Computed values

TiN(111), with a full layer of O in the places of the next N, and H on one O in three, reaction O-H* + Ru(PhEt)(Et-chd) → O-Ru(PhEt)(Et-chd·H)* (Ru(PhEt)(Et-chd) = (1-ethyl-1,4-cyclohexadiene)(ethylbenzene)ruthenium), 0.93 nm² cell by optB88-vdW//r²SCAN+rVV10 (remark: r2SCAN+rVV10 missed its lab check on barriers; a higher saddle may lie on the way) → saddle-point energy relative to the isolated reactants 0.00 eV